{"formula": "baddeleyite-type HfO2", "case": "pair made of calcium replacing hafnium and a vacant oxygen site, charge-state-specific ground-state geometry", "xc": "DD-r2SCAN", "remark": "not checked against measurements", "lowest principal value of the elastic dipole (positive if it expands the crystal) (charge -2, Fermi level at the valence band top) [eV]": 4.3, "middle principal value of the elastic dipole (positive if it expands the crystal) (charge -2, Fermi level at the valence band top) [eV]": 7.0, "highest principal value of the elastic dipole (positive if it expands the crystal) (charge -2, Fermi level at the valence band top) [eV]": 16.7}
{"formula": "alpha-quartz SiO2", "case": "pair made of gallium replacing silicon and an interstitial lithium atom, charge-state-specific ground-state geometry", "xc": "r²SCAN", "remark": "not checked against measurements", "lowest principal value of the elastic dipole (positive if it expands the crystal) (charge 0) [eV]": 1.9, "middle principal value of the elastic dipole (positive if it expands the crystal) (charge 0) [eV]": 2.2, "highest principal value of the elastic dipole (positive if it expands the crystal) (charge 0) [eV]": 6.5}
{"formula": "argutite (GeO2)", "case": "pair made of arsenic replacing germanium and arsenic replacing germanium, charge-state-specific ground-state geometry", "xc": "HSE06", "remark": "not checked against measurements", "lowest principal value of the elastic dipole (positive if it expands the crystal) (charge 0) [eV]": 9.6, "middle principal value of the elastic dipole (positive if it expands the crystal) (charge 0) [eV]": 15.4, "highest principal value of the elastic dipole (positive if it expands the crystal) (charge 0) [eV]": 21.3}
{"formula": "bixbyite Y2O3", "case": "pair made of hafnium replacing yttrium and a vacant yttrium site, at the energy minimum of the migration path", "xc": "r²SCAN", "remark": "a rival form or path lies close; not checked against measurements", "lowest principal value of the elastic dipole (positive if it expands the crystal) (charge -2, Fermi level at the valence band top) [eV]": -3.8, "middle principal value of the elastic dipole (positive if it expands the crystal) (charge -2, Fermi level at the valence band top) [eV]": 0.6, "highest principal value of the elastic dipole (positive if it expands the crystal) (charge -2, Fermi level at the valence band top) [eV]": 8.8}
{"formula": "alpha-Al2O3", "sg": "R-3c", "case": "Hf on Al's site next to a vacancy of Al, in its lowest form at each charge", "xc": "r²SCAN", "remark": "the supercell may bias an open shell's anisotropy; not checked against measurements", "lowest principal value of the elastic dipole (positive if it expands the crystal) (charge -1, Fermi level at the valence band top) [eV]": 13.3, "middle principal value of the elastic dipole (positive if it expands the crystal) (charge -1, Fermi level at the valence band top) [eV]": 20.0, "highest principal value of the elastic dipole (positive if it expands the crystal) (charge -1, Fermi level at the valence band top) [eV]": 26.2}
{"formula": "GaAs", "case": "pair made of a vacant gallium site and an interstitial hydrogen atom, charge-state-specific ground-state geometry", "xc": "HSE06", "remark": "the spin is unsure", "lowest principal value of the elastic dipole (positive if it expands the crystal) (charge 0) [eV]": -3.9, "middle principal value of the elastic dipole (positive if it expands the crystal) (charge 0) [eV]": -3.9, "highest principal value of the elastic dipole (positive if it expands the crystal) (charge 0) [eV]": 1.2}
{"formula": "baddeleyite (ZrO2)", "case": "pair made of scandium replacing zirconium and an interstitial hydrogen atom, charge-state-specific ground-state geometry", "xc": "r²SCAN", "remark": "not checked against measurements", "lowest principal value of the elastic dipole (positive if it expands the crystal) (charge 0) [eV]": -3.1, "middle principal value of the elastic dipole (positive if it expands the crystal) (charge 0) [eV]": -1.3, "highest principal value of the elastic dipole (positive if it expands the crystal) (charge 0) [eV]": 2.1}
{"formula": "AlN", "case": "pair made of germanium replacing aluminum and magnesium replacing aluminum, charge-state-specific ground-state geometry", "xc": "r²SCAN", "remark": "not checked against measurements", "lowest principal value of the elastic dipole (positive if it expands the crystal) (charge 0) [eV]": 6.2, "middle principal value of the elastic dipole (positive if it expands the crystal) (charge 0) [eV]": 6.7, "highest principal value of the elastic dipole (positive if it expands the crystal) (charge 0) [eV]": 7.4}